Calculated properties

CdCu2GeSe3Te (space group No. 8), uniaxially strained by +1% along [010] by r²SCAN => longest Se–neighbour distance in the first coordination sphere 2.693 Å, average Poisson strain -0.330 %
Cd5Hg2S6Se (space group No. 44), uniaxially strained by -1% along [100] by HSE => longest Se–neighbour distance in the first coordination sphere 2.651 Å, average Poisson strain 0.351 %
P2Se (space group No. 11), under biaxial strain of +0.75% in the (001) plane by r2SCAN+D3(BJ) => longest Se–neighbour distance in the first coordination sphere 2.320 Å, strain along the (001) plane normal -0.365 %
orthorhombic germanium monoselenide by r2SCAN+rVV10 => longest Se–neighbour distance in the first coordination sphere 2.561 Å
Se3Ta2 (space group No. 11), under biaxial strain of -2% in the (010) plane by r²SCAN => longest Se–neighbour distance in the first coordination sphere 2.962 Å, strain along the (010) plane normal 1.508 %
Cu2HgSiSeS2Te (space group Cm), -0.5% uniaxial strain along [100] by HSE => longest Se–neighbour distance in the first coordination sphere 2.605 Å, average Poisson strain 0.133 %
Y6C3Se2S (space group C2/m), +1.5% biaxial strain in the (001) plane by r²SCAN => longest Se–neighbour distance in the first coordination sphere 2.919 Å, strain along the (001) plane normal -0.807 %
Cu2HgSe2Te2Zr (space group No. 42) by r²SCAN => longest Se–neighbour distance in the first coordination sphere 2.747 Å
Hf2PtSe8Sn (space group No. 10), uniaxially strained by +1.2% along [100] by r2SCAN+D3(BJ) => longest Se–neighbour distance in the first coordination sphere 2.722 Å, average Poisson strain -0.408 %
Sc3BiSeTe5 (space group Cm), -1% biaxial strain in the (100) plane by r2SCAN+rVV10 => longest Se–neighbour distance in the first coordination sphere 3.322 Å, strain along the (100) plane normal 0.716 %
selenium (space group No. 12), P = 4 GPa by r2SCAN+D3(BJ) => longest Se–neighbour distance in the first coordination sphere 2.150 Å, volume change -18.29 %
Se2Te (space group No. 12), uniaxially strained by -1% along [001] by r2SCAN+D3(BJ) => longest Se–neighbour distance in the first coordination sphere 2.395 Å, average Poisson strain 0.710 %